First-principles data

## amorphous Si₃N₄ with 4.3×10¹⁴ cm⁻² NH₂ and 4.3×10¹⁴ cm⁻² NH, reaction N-H* + HfCp2Cl2 → N-Hf(C5H5)2Cl* + HCl (HfCp2Cl2 = dichlorobis(cyclopentadienyl)hafnium) at a full inhibitor layer of acetylacetone (enol) (bound by Hacac + NH2* → C5H7O2* + NH3; 3.4 per nm²), less one molecule per cell,, 1.16 nm² supercell, gas pressure 10 Pa
transition-state theory on HSE06-D3(BJ)//r2SCAN+rVV10 results
remark: not checked against measurements; from a constrained structure, not a true saddle; its edge-sharing tetrahedra may be unusually reactive; one patch of a glass that a learned potential made; the products lie above the transition state; the slab has a lower form; with estimated vibrations
Arrhenius activation energy of the reaction from the adsorbed state (250 °C): 2.71 eV
log10 of the rate constant of the reaction from the adsorbed state in s⁻¹ (250 °C): -14.8
log10 of the reaction probability per collision (250 °C): -24.0

## clean TiN(100), reaction Ru(EtCp)2 → C14H17Ru* + H* (by C-H scission, on the surface's metal atoms; Ru(EtCp)2 = bis(ethylcyclopentadienyl)ruthenium) at a full inhibitor layer of acetic acid (bound by AcOH → C2H3O2* + ½ H2; 5.6 per nm²), 1.78 nm² supercell, gas pressure 10 Pa
transition-state theory on rev-vdW-DF2//r2SCAN+rVV10 results
remark: not checked against measurements; from a constrained structure, not a true saddle; with estimated vibrations
Arrhenius activation energy of the reaction from the adsorbed state (250 °C): 3.09 eV
log10 of the rate constant of the reaction from the adsorbed state in s⁻¹ (250 °C): -16.3
log10 of the reaction probability per collision (250 °C): -31.1

## a-HfO₂ with a surface OH coverage of 6.7 per nm², reaction [C4H9S]* + HfCp2Me2 → Me* + [C4H9S]Hf(C5H5)2Me (HfCp2Me2 = bis(cyclopentadienyl)dimethylhafnium) at a full inhibitor layer of butanethiol (bound by BuSH + OH* → C4H9S* + H2O; 3.3 per nm²), 1.19 nm² supercell, gas pressure 10 Pa
transition-state theory on rev-vdW-DF2//r2SCAN+rVV10 results
remark: not checked against measurements; an unconfirmed saddle; one patch of a glass that a learned potential made; with estimated vibrations
Arrhenius activation energy of the reaction from the adsorbed state (250 °C): 1.27 eV
log10 of the rate constant of the reaction from the adsorbed state in s⁻¹ (250 °C): -1.1
log10 of the reverse rate constant in s⁻¹ (250 °C): 10.9
log10 of the reaction probability per collision (250 °C): -14.1

## bare Cu(111) slab, reaction HfCp(NMe2)3 → C11H22HfN3* + H* (by C-H scission; HfCp(NMe2)3 = (cyclopentadienyl)tris(dimethylamido)hafnium) at a full inhibitor layer of iodoethane (bound by EtI → C2H5* + I*; 2.7 per nm²), less one molecule per cell,, 1.48 nm² supercell, gas pressure 10 Pa
transition-state theory on rev-vdW-DF2//r2SCAN+rVV10 results
remark: not checked against measurements; with estimated vibrations
Arrhenius activation energy of the reaction from the adsorbed state (250 °C): 0.55 eV
log10 of the rate constant of the reaction from the adsorbed state in s⁻¹ (250 °C): 7.4
log10 of the reaction probability per collision (250 °C): -3.6